When Ir incorporated on the Cd sublattice in CdMg₃Te₄ in P4̄3m (an ordered alloy) is calculated with DD-RSH-CAM, the minimum Ir–Te interatomic distance in charge state +2 is 2.53 angstrom, the Ir displacement from the ideal lattice site, charge state +2 is 0.10 angstrom, the minimum Ir–Te interatomic distance in charge state -1 is 2.66 angstrom and the Ir displacement from the ideal lattice site, charge state -1 is 0.30 angstrom.